Calculated properties

Task: estimate the PBEsol result for B substituting for Si at the Σ3 (112)[1-10] symmetric tilt grain boundary in diamond-cubic Si (in charge state 0, with 1.45 nm² of boundary area per solute atom) (remark: not checked against measurements; its zero is rough, as the thin grains aren't like the bulk; a carrier is delocalized, so it depends on the cell's size).
Answer: E_seg at the most favorable segregation site, relative to a substitutional site in bulk Si (negative if bound) -0.16 eV